Simulation summary

At the DFT-PBEsol level, orthorhombic HgAuCu4Sb2S8 [Amm2, No. 38] shows a formation energy of -0.2 eV per atom.

At the DFT (r2SCAN) level, an isolated sheet of monoclinic CaMnCl6 [C2, No. 5] (1-layer-thick film) (remark: doubtful: it includes the strain energy of another functional's geometry) shows a formation energy of -1.7 eV per atom.

According to PET-MAD-S 1.6 (machine-learned potential), ScTi4Rh5 [P4/mmm] has a formation energy of -0.9 eV per atom.

At the DFT-PBEsol level, tetragonal Ni3InAl2 [P4/mmm, No. 123] shows a formation energy of -0.5 eV per atom.